Q: What does binary-encounter-Bethe (BEB) theory on Hartree-Fock orbitals with an ωB97M-V threshold give for gaseous RuCl(CO)3 (name: tricarbonylchlororuthenium) (remark: not checked against measurements; Hartree-Fock's electronic state may differ from DFT's)?
A: The peak total electron-impact ionization cross section is 15.4 Å² and the electron energy at the peak of the ionization cross section is 86 eV.

Task: estimate the HSE06 on r²SCAN geometries result for a struck N lattice atom in Si3N4 (β-Si3N4 structure, PKA off the threefold axes with 3 Si neighbors, 182-atom supercell, 0 K, recoil direction [0.1 -0.05 -0.05 1], 38° from the direction to a bonded neighbor, impact parameter 1.1 Å with the Si atom 1.4 Å ahead, single trajectory, PKA energy 20.6 eV) (remark: not checked against measurements).
Answer: potential energy over the perfect crystal's (at the trajectory's highest frame) 18.12 eV

Task: estimate the r²SCAN+rVV10 with HSE06 band edges result for a Zr-on-Ge substitution (Zr_Ge) in cristobalite-like GeSe2 (I-42d, No. 122) (dopant-favourable growth limit, (Δμ_Zr, Δμ_Ge) = (-4.19, -0.37) eV with respect to the elements) (remark: not checked against measurements).
Answer: formation energy with Fermi level at valence band top (charge +2) 1.68 eV, formation energy with Fermi level at valence band top (charge 0) 1.49 eV, formation energy with Fermi level at valence band top (charge -1) 3.38 eV, formation energy with Fermi level at valence band top (charge -2) 4.94 eV, formation energy with Fermi level at valence band top (charge -3) 7.48 eV and formation energy with Fermi level in mid gap 1.49 eV

Task: estimate the r²SCAN on r²SCAN+rVV10 geometries result for an isolated slab with 6 metal-atom layers built from bulk P21/c HfO2 in the (100) orientation (H2O uptake: 3 per 27 Å² per face) (remark: not checked against measurements; some molecules are loosely bound and turn easily; sensitive to the arrangement of H).
Answer: magnitude of the difference between its faces' vacuum levels 1.23 eV

Task: estimate the LAK on r²SCAN geometries result for an O atom (neighbours Ga at 1.81 Å (which has 3 O), Zn at 1.96 Å (4 O), In at 2.19 Å (6 O); 3.05 Å from the defect) at an O vacancy (charge +1; the missing O was bonded to 2 Ga and 1 Zn; nearest metals Ga at 1.8 Å, Zn at 2.0 Å, Ga at 2.6 Å, Ga at 3.0 Å and Zn at 3.5 Å) in amorphous InGaZnO4 (cooled at 3 K/ps) (remark: a learned potential made the glass; this form is never the stable one in HSE06).
Answer: net s spin on the atom (in its PAW sphere) 0.007 electrons and net p spin on the atom (in its PAW sphere) 0.072 electrons

Task: estimate the r2SCAN result for SiO2 (P3_121, No. 152) (α-quartz type, relaxed shear deformation along [-12-10] on (0001)) (remark: the indices depend on the axes' setting, which may be turned 180° about c from the usual one; past the peak, where the crystal may have given way; past the first instability in r2SCAN).
Answer: strain energy (at 14.9% shear strain) 41.1 meV/atom

Task: estimate the ωB97M(2)//PBE0-D3(BJ) result for the gas-phase reaction PH2(hmds) → PH + SiMe3(NHSiMe3) (hmds: bis(trimethylsilyl)amido) (remark: not checked against measurements).
Answer: reaction enthalpy at 298 K 201.6 kJ/mol

Q: What does r2SCAN give for tetragonal (P42/nmc) HfO2 with Mg on 3.12% of the cation sites and compensating vacancies on 1.56% of the O sites (clamped to the polar phase's (111) plane at -2% biaxial strain, in its own lowest orientation, one quasi-random Hf31MgO63 cell) (remark: not checked against measurements; the tetragonal cell is distorted, and is tetragonal only on average)?
A: The shortest edge of the pseudocubic cell is 5.065 Å, the middle edge of the pseudocubic cell is 5.069 Å and the longest edge of the pseudocubic cell is 5.178 Å.

Task: estimate the B2GP-PLYP-D3(BJ)//ωB97X-D3(BJ) result for the process e⁻ + Ru(CO)2(N2) → Ru(CO)2⁻ + N2 (DEA, gas phase) (remark: not checked against measurements).
Answer: thermochemical threshold energy at 0 K -0.45 eV

Q: What does RPBE//rev-vdW-DF2 give for the reaction Hdmap* → dmap* + H* on Si-terminated NiSi2(111) (Hdmap: 1-dimethylamino-2-propanol, dmap: 1-dimethylamino-2-propoxide) (remark: not checked against measurements)?
A: The reaction energy (each species adsorbed separately) is -0.86 eV.

Task: estimate the r²SCAN on r²SCAN+rVV10 geometries result for a surface Co atom (bonded to 7 Si, and to C of the adsorbate; 0.3 Å below the adsorbate-free surface's top heavy atom) beside reacted W(CO)6 (split into C5O5W (on Co and Si) and CO (on Co)) on bare CoSi2(111), ending in a Si-Co-Si trilayer (coverage 0.91 per nm²) (remark: other products may be lower).
Answer: Bader charge of Co (ground state) -0.62 e and Bader charge of Co (with the core hole, counting its charge) -0.45 e

Task: estimate the r²SCAN+rVV10 with HSE06 band edges result for Sn on Ga's site in zinc-blende GaSb (F-43m) (with the pure elements as reservoirs) (remark: an unsure finite-size correction; not checked against measurements).
Answer: formation energy with Fermi level in mid gap 0.78 eV and most stable charge with Fermi level in mid gap 1 e

Task: estimate the rev-vdW-DF2 result for CH3N(CH2)CHC(CH2)O(a) → CH2N(CH2)CHC(CH2)O(a) + H(a) on the Cu(111) facet (remark: this method missed its lab check).
Answer: activation barrier from the adsorbed reactant 1.04 eV

Task: estimate the HSE06 result for interstitial Ir in wurtzite GaN (P63mc) (net spin 0 μB at charge +3 and 1 μB at charge +2, in a metastable form at charge +2) (remark: one charge is never the lowest (negative U); such values missed their lab check).
Answer: relaxation energy (charge +3, from the geometry of charge +2) 1.12 eV, Huang Rhys factor (charge +3, from the geometry of charge +2) 32, effective phonon energy (charge +3, along the +3/+2 configuration coordinate) 32 meV, relaxation energy (charge +2, from the geometry of charge +3) 1.00 eV, Huang Rhys factor (charge +2, from the geometry of charge +3) 32 and effective phonon energy (charge +2, along the +3/+2 configuration coordinate) 28 meV

Task: estimate the r²SCAN-D4//PBE0-D3(BJ) result for the gas-phase reaction HfCl3(NEtMe) → HfCl3(NHMe) + C2H4 (remark: not checked against measurements).
Answer: activation enthalpy at 298 K (one step) 307.4 kJ/mol

Task: estimate the r²SCAN+rVV10 result for a shorted MIM capacitor with a wurtzite GaN(0001) dielectric and Pd(111) electrodes (8 cation planes in the film, lattice mismatch taken up by straining the fcc palladium, sharp-interface monodomain model) (remark: not checked against measurements).
Answer: lower principal strain of the electrode to fit the film (positive if tensile) -0.1 % and higher principal strain of the electrode to fit the film (positive if tensile) -0.1 %

Q: What does a collision-limit estimate on ωB97M-V//PBE0-D3(BJ) give for the gas-phase reaction WF6(NH3) → WF6 + NH3 (remark: not checked against measurements)?
A: The log10 of an upper bound on the high-pressure rate constant in s⁻¹ (200 °C) is 12.0 and the log10 of an upper bound on the high-pressure rate constant in s⁻¹ (300 °C) is 12.9.

Task: estimate the r2SCAN result for nitrogen substituting for oxygen in amorphous gallium zinc oxide with Ga:Zn = 5:1 (charge +1, as N bonded to an O, with O bonded to Zn at 1.93 Å, Zn at 2.21 Å, and N bonded to Ga at 1.92 Å, Ga at 1.95 Å, Ga at 2.06 Å) (remark: a learned potential made the glass).
Answer: O-N bond length 1.481 Å, highest harmonic wavenumber of the defect's atoms, with the host held 866 cm-1, Bader charge of that O -0.85 e and Bader charge of that N -0.93 e

Q: What does PBEsol on HSE06 geometries give for H at an interstitial site (H_i) in monoclinic ZrO2 (charge 0, spin 1/2, about C1 symmetry, nucleus: O with 4 Zr at 2.15 to 2.24 Å, 2.2 Å from the atom with the most spin) (remark: this charge is never the stable one)?
A: The isotropic ¹⁷O hyperfine coupling a is 0.60 MHz, the axial ¹⁷O hyperfine coupling b (A∥ = a + 2b) is -2.40 MHz, the quadrupole coupling eQVzz/h of ¹⁷O is -0.66 MHz and the net spin on the atom (in its Voronoi cell) is 0.031 electrons.

Q: What does optB88-vdW//rev-vdW-DF2 give for cyclo[CCCH2CHCHCHCHCH](ads) on IrAl(110), Al/Ir-terminated (remark: the same calculation in rev-vdW-DF2 missed its lab check)?
A: The formation energy (against CH4(g) and H2(g)) is 8.34 eV.

Q: What does a collision-limit estimate on r²SCAN-D4//PBE0-D3(BJ) give for the gas-phase reaction Mg(NMe2)2 → Mg(NMe2) + NMe2 (remark: not checked against measurements)?
A: The log10 of an upper bound on the high-pressure rate constant in s⁻¹ (200 °C) is -8.0, the log10 of an upper bound on the high-pressure rate constant in s⁻¹ (300 °C) is -3.2 and the log10 of an upper bound on the high-pressure rate constant in s⁻¹ (400 °C) is 0.2.

Q: What does PBEsol give for a 180° ferroelectric domain wall lying in the (31-40) plane of wurtzite GaP (IDB* inversion domain boundary, kinks every 3½ unit cells, wall step by motion of these kinks, biaxial strain of -3% normal to the c axis) (remark: not checked against measurements)?
A: The wall energy is 320.5 mJ/m², the barrier for the whole wall to move one step is 162.7 mJ/m² and the change in polarization across the wall is 201.2 μC/cm².

Task: estimate the r2SCAN result for GaAs (F-43m) with B on 6.25% of the Ga sites (1.4×10²¹ cm⁻³) (periodic array of neutral dopants, at the undoped r2SCAN lattice, no spin-orbit coupling) (remark: not checked against measurements).
Answer: band velocity relative to the undoped band's (corrected for the array's band folding, conduction band, at the level that one electron per dopant would reach) 0.98, spectral weight kept by the unfolded band (conduction band, at the level that one electron per dopant would reach) 89 %, share of the band on B (conduction band, at the level that one electron per dopant would reach) 4.3 % and share of the band on the replaced atom before doping (conduction band, at the level that one electron per dopant would reach) 3.9 %

Task: estimate the r²SCAN+rVV10 result for the band of the bend of OH bonded to two Al (the 3rd highest in wavenumber of 3 such; one mode per cell) at the reacting site after the step O-H* + SiMe3(NMe2) → O-SiMe3* + HNMe2 on hydroxylated (0001) surface of α-Al2O3 at a bridging OH coverage of 15.3 nm⁻² (1.4 nm² supercell) (remark: such values missed their lab check in r2SCAN+rVV10; the product may have lower forms; less sure, as it couples to atoms that were held).
Answer: harmonic wavenumber 761 cm-1